Calculated properties

r2SCAN meta-GGA gives SrCuBS<sub>3</sub> (C2/m) a ΔE<sub>f</sub> of -1.07 eV per atom.